First-principles data

IrAuCu2 (space group R3m) / DFT-PBEsol / formation energy per atom 0.15 eV per atom
tetragonal Ga4AlN5 (space group I-4m2) / DFT-r2SCAN / formation energy per atom -0.84 eV per atom
BaCuO2 (space group P4/mmm) / OFR2 / near-Fermi-level density of states (DOS, window half-width ≈ 0.2 eV) 0.184 states/eV per atom / avg. Fermi velocity vF 6.677 10⁵ m/s
hexagonal AgAuAl2O4 (space group P-6m2), 1/1 superlattice / DFT-PBEsol / formation energy per atom -2.02 eV per atom